HISS run on interstitial O in amorphous In-Zn-O with an In/Zn atomic ratio of 2/1, at a site where it rests at charge 0 as a peroxide ion, with O bonded to Zn at 1.96 Å, In at 2.20 Å, In at 2.56 Å, and O bonded to Zn at 2.03 Å, In at 2.23 Å (remark: a learned potential made the glass; not checked against measurements, and a related check on crystals missed; one site in one model) finished: transition level below conduction band (0/-2) = 0.85 eV, transition level above valence band (0/-2) = 1.84 eV
RPBE//rev-vdW-DF2 run on the reaction Al(CH3)2Cl* → Al(CH3)2* + Cl* on Mo(110) (remark: it probably has a faster way to split) finished: activation barrier from the adsorbed reactant = 0.02 eV, energy of the transition state relative to the gas-phase reactant = -0.78 eV
r2SCAN+rVV10 run on RuAl(110) with 1.0 bromine atoms per square nanometre on the terrace, etch step *Al + *Br → AlBr(g) (the Al is an adatom, and takes Br from the terrace), 1.00 nm² cell (remark: r2SCAN+rVV10's magnetism here may be an artefact) finished: Bader charge of the reacting Br atom at the transition state = -0.75 e
HISS run on one N atom replacing one O atom in a-InGaZnO4 at a reduced density of 5.53 g/cm³, at an O site originally bonded to Ga at 1.87 Å, In at 2.11 Å, In at 2.24 Å, In at 2.42 Å (remark: a learned potential made the glass; not checked against measurements, and a related check on crystals missed; a single hole may be bound too weakly; one site in one model; includes a lasting rearrangement of the glass) finished: effective correlation energy U = -0.60 eV
r2SCAN+rVV10 run on amorphous Al2O3 with 7.2 F per nm², Cl atom (bonded to Ti; Cl-Ti 2.17 Å) of intact adsorbed TiCl4, coverage 0.90 per nm² (remark: one small patch, and a learned potential made the glass; the surface is metastable, as it has a lower form; partly dissociated, with a bond stretched by over 18%; a bond of the surface opens) finished: height above the adsorbate-free surface's top heavy atom = 2.3 Å
PBEsol on rescaled r2SCAN geometries (VASP) run on cubic Ge (Fd-3m), sodium interstitial at a coherent twin boundary (CTB) lying on (111), charge +1 (remark: not checked against measurements) finished: segregation energy (on the lowest site in the fault, negative if bound) = -0.518 eV
r2SCAN on r2SCAN+rVV10 geometries run on bare Cu(111), Cl atom (in ClZn; bonded to Zn) of reacted ZnCl2 (split into ClZn (on Cu) and Cl (on Cu)), coverage 1.14 per nm² (remark: other products may be lower) finished: Bader charge of Cl (ground state) = -0.57 e
HSE06 on r2SCAN+rVV10 geometries run on orthorhombic antipolar HfO2 (space group No. 61, Pbca) containing barium on 6.25% of its cation sites and charge-balancing oxygen vacancies on 3.12% of its O sites, stress-free, one quasi-random Hf30Ba2O62 cell (remark: not checked against measurements) finished: computed band gap (counting any defect levels) = 5.75 eV
TASK on r2SCAN geometries run on β-Ga2O3 (C2/m) with Y on 4.17% of the Ga sites (1.6×10²¹ cm⁻³), periodic array of neutral dopants, site beside 6 O, at the undoped r2SCAN lattice, site symmetry m, no spin-orbit coupling (remark: not checked against measurements) finished: shift of the valence band edge on doping (aligned at the host's cores) = -0.022 eV, spectral weight kept by the valence band edge = 94 %, share of the valence band edge on Y = 0.4 %, shift of the conduction band edge on doping (aligned at the host's cores) = 0.142 eV, spectral weight kept by the conduction band edge = 94 %, share of the conduction band edge on Y = 0.8 %
r2SCAN run on Hf0.5Zr0.5O2 in the polar orthorhombic Pca2_1 phase, stress-free, one quasi-random Hf16Zr16O64 cell, single domain, axis 1 the long one and 3 along the polarization as counted from fluorite (remark: not checked against measurements) finished: piezoelectric constant e33 = -1.37 C/m², piezoelectric constant e31 = -1.87 C/m², piezoelectric constant e32 = -1.66 C/m², piezoelectric constant e15 = -0.30 C/m², piezoelectric constant e24 = 0.68 C/m²
r2SCAN ΔSCF on r2SCAN+rVV10 geometries run on amorphous SiO2 with 4.1 F per nm², Al atom (in CH3AlCl; bonded to C and Cl, and to 2 O of the surface) of reacted AlMe2Cl (split into CH3AlCl (on O) and CH3 (on Si)), coverage 0.69 per nm² (remark: not checked against measurements; one small patch, and a learned potential made the glass; the surface is metastable, as it has a lower form; other products may be lower) finished: core-level Al 2p3/2 binding-energy shift (relative to Al bonded to 2 C and Cl in gaseous AlMe2Cl) = -0.04 eV, initial-state part of the Al 2p3/2 shift (relative to Al bonded to 2 C and Cl in gaseous AlMe2Cl) = 0.70 eV, final-state (screening) part of the Al 2p3/2 shift (relative to Al bonded to 2 C and Cl in gaseous AlMe2Cl) = -0.74 eV
PBE0-D3(BJ)//ωB97X-D3(BJ) run on gaseous Mo(C2H4)(CO)5, name: pentacarbonyl(ethylene)molybdenum (remark: not checked against measurements) finished: vertical ionization energy = 8.08 eV, adiabatic ionization energy = 7.87 eV, adiabatic electron affinity (the anion is in loosely held pieces) = 0.89 eV, anion vertical detachment energy (the anion is in loosely held pieces) = 2.17 eV
optB88-vdW//PBE0-D3(BJ) run on the gas-phase reaction cyclo[CH2CH2CH2CHCH] → cyclo[CH2CH2CHCHCH] + H (remark: not checked against measurements) finished: reaction enthalpy at 298 K = 336.2 kJ/mol
B2GP-PLYP-D3(BJ)//ωB97X-D3(BJ) run on the gas-phase ion-pair formation e⁻ + RuH(CO) → RuH⁻ + CO⁺ + e⁻ (remark: not checked against measurements) finished: thermochemical threshold energy at 0 K = 15.89 eV
rev-vdW-DF2 run on RuCl2(CO) on N-precovered Ru(0001) (5.9 N/nm²), 1.02 nm² cell (remark: this method missed its lab check on clean surfaces; the layer rearranges into a higher form than its reference, and a lower one may exist; an adsorbed state may be short-lived) finished: change in adsorption energy from the clean surface (positive if weaker) = 1.06 eV
rev-vdW-DF2 on r2SCAN+rVV10 geometries run on hydrogenated amorphous silicon nitride (SiN:H) with 20% H (modelled as Si44N62H26), reaction Si-N + H2 → Si-H + H-N of one molecule with one Si-N bond, lowest found in a search over such bonds (remark: barely checked against measurements; the glass is a bond-switching model; probably about 0.2 eV too low, to judge by coupled cluster on molecules; the attacked bond doesn't fully break) finished: transition-state energy (relative to the free gas and the empty glass) = 1.29 eV
harmonic transition-state theory on RPBE//rev-vdW-DF2 run on cleavage of cyclo[CH(SiI3)CHCHCHCH]* to give C5H5* and SiI3* over Si-terminated PtSi(011) (unit cell with b < a < c) finished: log10 of the forward rate constant in s⁻¹ (200 °C) = 1.5, log10 of the forward rate constant in s⁻¹ (300 °C) = 3.7, log10 of the forward rate constant in s⁻¹ (400 °C) = 5.3, log10 of the reaction probability per collision from the gas (300 °C) = -9.7
HISS run on diamond cubic Si, substitutional Ag dopant (Ag_{Si}), net spin 2 μB at charge +1 and 1 μB at charge 0 (remark: the spin is unsure; from an extrapolated curve; such barriers missed their lab check, and real ones can be far lower) finished: classical capture barrier from the configuration-coordinate curves (electron capture at charge +1) = 2.33 eV, classical capture barrier from the configuration-coordinate curves (hole capture at charge 0) = 0.17 eV
LDA run on (Y, Nb) co-doped CaTiO3 perovskite (1 Y and 1 Nb on Ti sites per 8 f.u.), lowest arrangement found, stress-free, space group P1, pseudocubic axes a ≤ b ≤ c (remark: not checked against measurements) finished: lattice constant a = 3.818 Å, lattice constant b = 3.820 Å, lattice constant c = 3.834 Å, volume per formula unit = 55.89 Å³, mean bond angle at the anions that join octahedra = 149.7 degrees, largest deviation of a cell angle from 90° = 1.6 degrees
transition-state theory on ωB97M-V//r2SCAN+rVV10 run on amorphous Si3N4 with 4.3 NH2 and 4.3 NH per nm², tricarbonyl(2,3-dimethylbutadiene)ruthenium adsorbed on a full inhibitor layer of acetylacetone (enol) (bound by Hacac + NH2* → C5H7O2* + NH3; 3.4 per nm²), less one molecule per cell,, 1.16 nm² cell (remark: not checked against measurements; one patch of a glass that a learned potential made; the slab has a lower form; with estimated vibrations) finished: Arrhenius activation energy of molecular desorption (250 °C) = 0.75 eV, log10 of the rate constant of molecular desorption in s⁻¹ (150 °C) = 9.5, log10 of the rate constant of molecular desorption in s⁻¹ (250 °C) = 11.3, log10 of the rate constant of molecular desorption in s⁻¹ (350 °C) = 12.4
HSE06 on r2SCAN geometries run on amorphous indium gallium zinc oxide with an atomic ratio of In:Ga:Zn = 3:1:1, Zn atom (bonded to 5 O; 3.36 Å from the defect) at an O vacancy holding one H (charge +1; as H on metal; the missing O was bonded to 2 In and 1 Zn; nearest metals In at 1.8 Å, Zn at 1.9 Å, In at 2.1 Å, In at 3.3 Å and Zn at 3.4 Å) (remark: such values missed their lab check; a learned potential made the glass; includes a lasting rearrangement of the glass) finished: quadrupole coupling C_Q of ⁶⁷Zn = -14.1 MHz
RPBE//r2SCAN+rVV10 run on otherwise clean Si(001)-2×1, reaction Cl* + H* → HCl(g) (recombinative desorption) at neighbouring atoms of two dimers in one row (Si-Cl and Ge-H), 2.36 nm² cell (remark: not checked against measurements; the reference surface relaxed to a lower form) finished: reaction energy (to the separated products) = 1.51 eV
r2SCAN-D4//ωB97X-D3(BJ) run on gas-phase ion-pair formation e⁻ + GeCl3(OEt) → GeCl2(OEt)⁺ + Cl⁻ + e⁻ (remark: not checked against measurements) finished: thermochemical threshold energy at 0 K = 8.20 eV
r2SCAN+rVV10 run on a-HfO2 with an OH site density of 6.7 sites/nm², reaction O-[C5H13O2Si]* + Hf(NMe2)4 → O-Hf(NMe2)3* + [C5H13O2Si]NMe2* (Hf(NMe2)4 = tetrakis(dimethylamido)hafnium) at a full inhibitor layer of trimethoxy(propyl)silane (bound by Si(nPr)(OMe)3 + H* → SiC5H13O2* + CH4O; 2.5 per nm²), less one molecule per cell,, 1.19 nm² cell (remark: not checked against measurements; from a constrained structure, not a true saddle; one patch of a glass that a learned potential made; the true top may be higher) finished: transition-state energy (relative to the separated reactants) = 0.48 eV, activation barrier (from the adsorbed state) = 1.41 eV
transition-state theory on optB88-vdW//r2SCAN+rVV10 (no better than guessing on published processes) run on bare TiN(100) against amorphous SiO2 terminated by 4.1 OH per nm², initial uptake of MoOCl4 after the inhibitor butylphosphonic acid (100 Pa; a full layer wherever it stays), precursor at 10 Pa (remark: r2SCAN+rVV10 missed its lab check on sticking probabilities; first steps on ideal surfaces, not a film's selectivity; one patch of a glass that a learned potential made; the slab has a lower form; this approach missed its lab check on selectivity; uptake on SiO2 is rough; uptake on TiN(100) is rough) finished: log10 of the uptake rate on TiN(100) over that on SiO2 (250 °C) = -48.7, log10 of the uptake rate on TiN(100) over that on SiO2 (400 °C) = -38.3, log10 of the uptake rate on TiN(100) over that on SiO2 (550 °C) = -31.6
BEEF-vdW on rev-vdW-DF2 geometries run on clean W(110) single-crystal surface, ordered monolayer of the thiol C11H22S (R-SH → RS* + ½ H2, R = undec-10-enyl), 4.04 molecules per nm², 2 per cell (remark: this kind of calculation missed its lab check; such changes were mostly too negative) finished: change in work function on coating = -1.66 eV
r2SCAN ΔSCF on r2SCAN+rVV10 geometries run on adsorbate-free (111) surface of CoSi2 with Si/Co/Si as its top three atomic layers, surface Co atom (bonded to 7 Si, and to B of the adsorbate; 0.4 Å below the adsorbate-free surface's top heavy atom) beside reacted BF3 (split into BF2 (on Co) and F (on Si)), coverage 0.91 per nm² (remark: its lab check passed, but had no case like this; other products may be lower) finished: core-level Co 2p3/2 binding-energy shift (relative to the substrate's own line) = 0.05 eV, initial-state part of the Co 2p3/2 shift (relative to the substrate's own line) = 0.18 eV, final-state (screening) part of the Co 2p3/2 shift (relative to the substrate's own line) = -0.13 eV
r2SCAN-D4//ωB97X-D3(BJ) run on gas-phase dissociative ionization e⁻ + GeH(OMe)2 → GeH(OMe)⁺ + OCH3 + 2 e⁻ (remark: not checked against measurements) finished: thermochemical threshold energy at 0 K = 10.76 eV
scalar-relativistic MP2 run on Se–Ru pair (neutral atoms, isolated), lowest electronic state found, spin-unrestricted (remark: unlike r2SCAN's) finished: net number of unpaired spins (1.2 Å apart) = 0.00, net number of unpaired spins (1.8 Å apart) = 0.00
r2SCAN+rVV10//rev-vdW-DF2 run on the reaction MoOCl4* + SiI3* → MoOCl3* + SiClI3* on Si-terminated tetragonal MoSi2(112) (remark: this method puts whole depositions too far uphill; the surface itself rearranges; an adsorbate has partly split) finished: reaction energy (each species adsorbed separately) = -0.91 eV
HSE06 on r2SCAN geometries run on amorphous indium gallium zinc oxide with an atomic ratio of In:Ga:Zn = 1:3:2, O atom (bonded to 2 In and 2 Ga; 3.36 Å from the defect) at an O vacancy (charge +2; the missing O was bonded to 3 Ga; nearest metals Ga at 1.9 Å, Ga at 1.9 Å, Ga at 2.4 Å, Zn at 2.7 Å and Zn at 3.1 Å) (remark: such values missed their lab check; a learned potential made the glass) finished: quadrupole coupling C_Q of ¹⁷O = 2.51 MHz
ωB97M-V//r2SCAN+rVV10 run on AlN(0001) with 0.75 ML NH2 + 0.25 ML NH3 on the surface Al atoms, dicarbonyl(cyclopentadienyl)(ethyl)ruthenium adsorbed, 1.00 nm² cell (remark: not checked against measurements; the polar slab has an unscreened field) finished: molecular adsorption energy (negative if bound) = -0.71 eV